ordered TiSi₀.₅Ge₀.₅ (C2/m, monoclinic), strained +3.6% in shear between [001] and [010] | PET-OMAD-S (machine-learned potential) | energy relative to the unstrained structure 3.818 meV atom⁻¹ | shear stress σ_s 2.288 GPa
Ga₂In₂P₃Sb (Cmm2, orthorhombic), Imm2 site ordering | PET-OMat-S+D3(BJ) (machine-learned potential) | cell volume per atom 24.9 A^3/atom
BrPPd₂Sb₂ (P2₁, monoclinic) | r²SCAN | lattice parameter along the a axis 6.356 Å | b lattice parameter 6.345 Å | c 6.419 Å | crystal density 7.327 g cm⁻³ | mean nearest-neighbour (NN) spacing 2.561 Å | lattice angle β of the conventional cell 96.65 deg
HfTiN2 (P4/mmm), +2% biaxial strain in the (001) plane | GGA-PBEsol (remark: without LO-TO splitting) | highest phonon wavenumber at q = 0 (without LO–TO splitting) 592 cm^-1